First-principles data

indium aluminum nitride InAlN2 [P3m1, no. 156], (0001) biaxial strain, ε = +1.6% by CHGNet 0.3.0+D3(BJ) (machine-learned potential) -> mean atomic volume 13.2 Å3/atom
calcium silver cobalt arsenide CaAgCoAs2 [I-4m2, no. 119] by DFT (PBEsol) -> net magnetization 0.00 μB/atom
Ge3C [P-4m2] by PET-OMat-S (machine-learned potential) -> min. optical phonon freq. at Γ (imag. as negative) 111.1 1/cm
gallium aluminum nitride GaAl2N3 [C222, no. 21] by DFT-LDA -> mh* (harmonic average over directions) 0.614 mₑ